HSE06//r2SCAN+rVV10 gives initially bare monoclinic ZrO2(-111), after adsorbing 3.0 HCl per nm² (1.33 nm² cell) a vacuum level shift relative to the unmodified surface, referenced to the electrostatic potential deep in the slab of 0.55 eV.
rev-vdW-DF2//r2SCAN+rVV10 gives 4H-SiC(0001) with 12.2 F atoms/nm² in place of OH in an initial monolayer of one OH per surface Si (0.98 nm^2 surface supercell) (remark: a rebuilt layer, which a real surface needn't reach; on the hexagonally stacked one of this polytype's two terraces; r2SCAN+rVV10 missed its lab check on level shifts; the starting surface has a lower form) a vacuum level shift relative to the unmodified surface, referenced to the electrostatic potential deep in the slab of 2.48 eV.
rev-vdW-DF2//r2SCAN+rVV10 predicts that amorphous Al2O3 with F (rearranged, 7.2 HF adsorbed per nm²) (1.11 nm^2 surface supercell) (remark: a rebuilt layer, which a real surface needn't reach; one patch of a glass that a learned potential made) has a vacuum level shift relative to the unmodified surface, referenced to the electrostatic potential deep in the slab of -0.21 eV.
rev-vdW-DF2//r2SCAN+rVV10 predicts that reconstructed fluorinated β-Ga2O3(010) with terminal and bridging F after adsorption of 4.4 HF/nm² (1.37 nm^2 surface supercell) (remark: a rebuilt layer, which a real surface needn't reach) has a vacuum level shift relative to the unmodified surface, referenced to the electrostatic potential deep in the slab of -1.27 eV.
r2SCAN+rVV10 predicts that Si(100)-p(2×2) + 0.8 HF/nm², adsorbed on the bare buckled-dimer surface (1.18 nm^2 surface supercell) (remark: this method missed its lab check on level shifts) has a vacuum level shift relative to the unmodified surface, referenced to the electrostatic potential deep in the slab of 0.10 eV.
rev-vdW-DF2//r2SCAN+rVV10 predicts that AlN(10-10), with one OH on each top Al and one H on each top N, after adsorbing 8.6 HF per nm² (0.93 nm^2 surface supercell) (remark: a rebuilt layer, which a real surface needn't reach; the starting surface has a lower form) has a vacuum level shift relative to the unmodified surface, referenced to the electrostatic potential deep in the slab of -1.76 eV.
RPBE//r2SCAN+rVV10 predicts that m-HfO2(001) with 7.6 bridging OH nm⁻², after Cl substitution of 3.8 OH nm⁻² (1.05 nm^2 surface supercell) has a vacuum level shift relative to the unmodified surface, referenced to the electrostatic potential deep in the slab of 0.88 eV.
r2SCAN+rVV10 gives reconstructed bare β-Si3N4(0001) after substitution of Cl for N (2.0 N sites per nm², 3 Cl per site) (1.50 nm^2 surface supercell) (remark: a rebuilt layer, which a real surface needn't reach) a vacuum level shift relative to the unmodified surface, referenced to the electrostatic potential deep in the slab of 0.36 eV.
HSE06//r2SCAN+rVV10 predicts that OH-terminated MgO(111) (initial bridging hydroxyl density 13.1 nm⁻²) with 6.6 OH/nm² exchanged for Cl (0.92 nm^2 surface supercell) has a vacuum level shift relative to the unmodified surface, referenced to the electrostatic potential deep in the slab of 3.76 eV.
r2SCAN+rVV10 gives initially bare GaN(10-10), after adsorbing 18.3 F per nm² (0.99 nm² cell) (remark: a rebuilt layer, which a real surface needn't reach) a vacuum level shift relative to the unmodified surface, referenced to the electrostatic potential deep in the slab of 2.71 eV.
r2SCAN+rVV10 predicts that hydroxylated bixbyite In2O3(111), with 3.4 bridging OH per nm², after adsorbing 0.6 HF per nm² (1.78 nm² cell) has a vacuum level shift relative to the unmodified surface, referenced to the electrostatic potential deep in the slab of 0.38 eV.
RPBE//r2SCAN+rVV10 predicts that Cl-substituted monolayer MoS2 with 8.6 S atoms per nm² replaced (1.40 nm^2 surface supercell) (remark: a rebuilt layer, which a real surface needn't reach) has a vacuum level shift relative to the unmodified surface, referenced to the electrostatic potential deep in the slab of -0.85 eV.
rev-vdW-DF2//r2SCAN+rVV10 predicts that fluorinated wz-ZnO(0001) (initially 5.6 μ-F/nm²) with 2.8 O/nm² replaced at 2 F per O (1.08 nm^2 surface supercell) (remark: a rebuilt layer, which a real surface needn't reach; the polar slab has an unscreened field) has a vacuum level shift relative to the unmodified surface, referenced to the electrostatic potential deep in the slab of 0.47 eV.
RPBE//r2SCAN+rVV10 predicts that OH-terminated a-InGaZnO4 (rearranged) after substitution of Cl for 0.9 OH per nm² (1.16 nm^2 surface supercell) (remark: one patch of a glass that a learned potential made) has a vacuum level shift relative to the unmodified surface, referenced to the electrostatic potential deep in the slab of 0.50 eV.
HSE06//r2SCAN+rVV10 gives Ge(111):H (one H per top Ge atom) after 2.4 nm⁻² of the H is displaced by I (1.25 nm^2 surface supercell) (remark: r2SCAN+rVV10 missed its lab check on level shifts) a vacuum level shift relative to the unmodified surface, referenced to the electrostatic potential deep in the slab of 0.67 eV.
rev-vdW-DF2//r2SCAN+rVV10 gives initially bare Si0.5Ge0.5(100), with buckled dimers (p(2×2)), after adsorbing 4.9 F per nm² (1.23 nm^2 surface supercell) (remark: a rebuilt layer, which a real surface needn't reach; one random arrangement of the alloy; r2SCAN+rVV10 missed its lab check on level shifts) a vacuum level shift relative to the unmodified surface, referenced to the electrostatic potential deep in the slab of 0.78 eV.
HSE06//r2SCAN+rVV10 gives hydroxylated anatase TiO2(001), with 4.7 terminal OH per nm², after adsorbing 4.7 HF per nm² (1.28 nm² cell) (remark: a rebuilt layer, which a real surface needn't reach) a vacuum level shift relative to the unmodified surface, referenced to the electrostatic potential deep in the slab of -0.42 eV.
rev-vdW-DF2//r2SCAN+rVV10 gives α-cristobalite SiO2(101) with 4.9 single silanols per nm², after adsorbing 4.9 HF per nm² (1.63 nm² cell) a vacuum level shift relative to the unmodified surface, referenced to the electrostatic potential deep in the slab of 0.99 eV.
rev-vdW-DF2//r2SCAN+rVV10 predicts that initially bare rutile SnO2(110), after replacing 4.7 O per nm² by 2 Cl each (1.29 nm² cell) (remark: sensitive to the slab's thickness) has a vacuum level shift relative to the unmodified surface, referenced to the electrostatic potential deep in the slab of -0.17 eV.